Within HSE, Rb₂SrCaAs₂ (P4̄m2, No. 115) is found to have a mean electron effective mass of 0.23 m_e. Within rSCAN, NaLiPbGeBr6 (R3) is found to have a mean electron effective mass of 0.85 m_e. Within TASK, SrCaAg₂P₂ (P3̄m1, No. 164) (remark: doubtful) is found to have a mean electron effective mass of 0.40 m_e. NbSe2H (R3m) was studied in rVV10, where its mean electron effective mass equals 0.63 m_e. Within rVV10, USb₂O₆ (C2/m, No. 12) (remark: doubtful) is found to have a mean electron effective mass of 9.16 m_e. Within r2SCAN+rVV10, YLuH2ClI3 (P3m1) (1 + 1 superlattice) is found to have a mean electron effective mass of 0.93 m_e. Ag₂SiTeSe₂ (Cmc2₁, No. 36) was studied in r²SCAN, where its mean electron effective mass equals 0.13 m_e. Be₄CoAl (F4̄3m, No. 216) was studied in GGA-PBEsol, where its mean electron effective mass equals 4.54 m_e. VIrNiSi₃ (R3m, No. 160) was studied in r2SCAN+rVV10 (remark: doubtful: the gap is so narrow that the bands may be inverted), where its mean electron effective mass equals 2.66 m_e. Cd₂ZnHgS₄ (Pm, No. 6) (superlattice with 1/1 periodicity) was studied in GGA-PBEsol, where its mean electron effective mass equals 0.08 m_e. Within GGA-PBEsol, Rb2SrCaAsP (Pmm2) (1 + 1 superlattice) is found to have a mean electron effective mass of 0.24 m_e. Zn2HfSnO6 (R3) (1 + 1 superlattice) was studied in optB86b-vdW+U, where its mean electron effective mass equals 0.30 m_e. YScN₂ (P4/mmm, No. 123) (superlattice with 1/1 periodicity) was studied in MS-B86bl (remark: doubtful), where its mean electron effective mass equals 0.21 m_e. PtGeSe (P2₁3, No. 198) was studied in r²SCAN (remark: doubtful: two programs disagree under PBEsol), where its mean electron effective mass equals 0.26 m_e. Ba4CuAuAs2 (P4/mmm) (1 + 1 superlattice) was studied in r²SCAN, where its mean electron effective mass equals 0.17 m_e. Within N12, LiAuP₂ (Cc, No. 9) is found to have a mean electron effective mass of 0.43 m_e. Na₄SiGeO₆ (Cm, No. 8) (superlattice with 1/1 periodicity) was studied in SOGGA, where its mean electron effective mass equals 0.44 m_e. BaSrOTe (P4/nmm, No. 129) (superlattice with 1/1 periodicity) was studied in HSE, where its mean electron effective mass equals 0.36 m_e. Within mBEEF, Ba2ZnHgO4 (P2/m) (1 + 1 superlattice) is found to have a mean electron effective mass of 0.69 m_e. Within HSE, RbZnAs (P6₃/mmc, No. 194) is found to have a mean electron effective mass of 0.09 m_e. Within r²SCAN, SrPbH₂O₂ClBr (P3m1, No. 156) (superlattice with 1/1 periodicity) is found to have a mean electron effective mass of 0.51 m_e. Within GGA-PBEsol, BaSrTi₂O₆ (Pmm2, No. 25) (superlattice with 1/1 periodicity) is found to have a mean electron effective mass of 0.62 m_e. NbSeSH (P3m1, No. 156) (superlattice with 3/3 periodicity) was studied in HSE06+D3(BJ), where its mean electron effective mass equals 0.58 m_e. SrY₂S₄ (P2/m, No. 10) was studied in MS2, where its mean electron effective mass equals 0.48 m_e. Within GGA-PBEsol, InBiV₂O₈ (P2/c, No. 13) (superlattice with 2/2 periodicity) is found to have a mean electron effective mass of 1.34 m_e. KRbBr₂F₂ (Cmmm, No. 65) (superlattice with 1/1 periodicity) was studied in GGA-PBEsol, where its mean electron effective mass equals 1.05 m_e. Within r²SCAN, MgAl₂Se₂S₂ (P4̄, No. 81) (superlattice with 2/2 periodicity) is found to have a mean electron effective mass of 0.50 m_e. Cd₄SSeTe₂ (I4̄, No. 82) was studied in GGA-PBEsol, where its mean electron effective mass equals 0.06 m_e. Within r2SCAN+rVV10, Na₂SiO₃ (Cmc2₁, No. 36) is found to have a mean electron effective mass of 0.47 m_e. Within GGA-PBEsol, AgAlS2 (P3m1) (remark: doubtful) is found to have a mean electron effective mass of 0.37 m_e. Within r²SCAN, Ag₂AlGaO₄ (P3̄m1, No. 164) (superlattice with 3/3 periodicity) is found to have a mean electron effective mass of 0.60 m_e. Within LDA, NaCaSb (F4̄3m, No. 216) is found to have a mean electron effective mass of 0.58 m_e.